Calculated properties

| crystal | symmetry | case | functional | remark | surface energy γ [J m-2] |
|---|---|---|---|---|---|
| Bi1 Se2 Ti1(112̄0) surface | P6̄m2 | 7.0-Å-thick slab | BEEF-vdW | doubtful: it includes the strain energy of another functional's geometry | 0.57 |
| In1 Nb1 Ti2(110) surface | Fm3̄m | 6.9-Å-thick slab | PET-OMAD-S (machine-learned potential) | - | 1.78 |
| Dy1 O2 Rb1(112̄0) surface | R3̄m | 6.9-Å-thick slab | PET-OMat-S (machine-learned potential) | - | 0.82 |
| fluorite-type neptunium dihydride(111) surface | - | 11.8-Å-thick slab | DFT (r2SCAN) | not the ground state | 0.65 |